DFT results

When HfIrSn (F-43m, No. 216) is calculated with PET-OMat-S (machine-learned potential), the polycrystalline longitudinal sound velocity is 3.590 km/s, the S-wave velocity of the polycrystalline material is 1.234 km/s and the Debye temperature Θ_D from the average sound velocity is 150.2 K.
When Cd3SSeTe2Zn (Pm, No. 6) is calculated with DFT-r2SCAN, the polycrystalline longitudinal sound velocity is 3.575 km/s, the S-wave velocity of the polycrystalline material is 1.751 km/s and the Debye temperature Θ_D from the average sound velocity is 190.1 K.
We ran DFT-PBEsol on CoFe7 (Fmmm, No. 69) (remark: doubtful) and found that its polycrystalline longitudinal sound velocity is 6.937 km/s, its S-wave velocity of the polycrystalline material is 4.201 km/s and its Debye temperature Θ_D from the average sound velocity is 639.1 K.
We ran DFT-PBEsol on Zr2TiMoZn2 (Cmmm) and found that its polycrystalline longitudinal sound velocity is 5.140 km/s, its S-wave velocity of the polycrystalline material is 2.576 km/s and its Debye temperature Θ_D from the average sound velocity is 334.7 K.
We ran DFT-PBEsol on NbMoW12Al2 (C2/m) and found that its polycrystalline longitudinal sound velocity is 5.122 km/s, its S-wave velocity of the polycrystalline material is 2.625 km/s and its Debye temperature Θ_D from the average sound velocity is 350.2 K.
We ran DFT-PBEsol on Hf5ZrO6 (P-6) and found that its polycrystalline longitudinal sound velocity is 5.755 km/s, its S-wave velocity of the polycrystalline material is 3.317 km/s and its Debye temperature Θ_D from the average sound velocity is 474.9 K.
We ran DFT-r2SCAN on AsIn6P5 (P31m, No. 157) and found that its polycrystalline longitudinal sound velocity is 4.774 km/s, its S-wave velocity of the polycrystalline material is 2.616 km/s and its Debye temperature Θ_D from the average sound velocity is 292.5 K.
In experiments on CaO3Si (wollastonite, P-1), the longitudinal speed of sound is 7.48 km/s, the transverse speed of sound is 4.26 km/s and the Debye temperature is 594 K (from elastic constants). We ran DFT-PBEsol on cubic CaO3Si perovskite (Pm-3m, No. 221) and found that its polycrystalline longitudinal sound velocity is 10.29 km/s, its S-wave velocity of the polycrystalline material is 6.198 km/s and its Debye temperature Θ_D from the average sound velocity is 977.2 K.